Computed values

Crystal, System, Method, Remark, Barrier to polarisation reversal [meV per 4-atom cell]
monolayer GeS in the SnS structure, "at +4% strain along the armchair axis with the other axis held, uniform polarization reversal at fixed lattice", HSE06 on r²SCAN+rVV10 geometries, not checked against measurements; not at this method's own saddle, 719.04